Calculated properties

m-ZrO2, (Y_Zr + N_O) complex, charge +3, spin 1/2, on the O site with 3 Zr at a mean 2.09 Å, about C1 symmetry, nucleus: Zr with 7 O at 2.02 to 2.31 Å and 1 N at 2.62 Å, 2.62 Å from the atom with the most spin by PBEsol on HSE06 geometries (remark: the isotropic part lacks core polarization) → axial hyperfine parameter b of ⁹¹Zr (defined by A∥ = a + 2b) -1.22 MHz